DFT results

Task: estimate the vdW-DF result for LiCaAlF6 in P312.
Answer: energy difference ΔE with respect to the P-31c ordered configuration 1.675 meV/atom

Task: estimate the PBE+D3(BJ) result for LiBaGaF6 in P-31m (remark: doubtful: it includes the strain energy of another functional's geometry).
Answer: energy difference ΔE with respect to the P-31c ordered configuration 302.9 meV/atom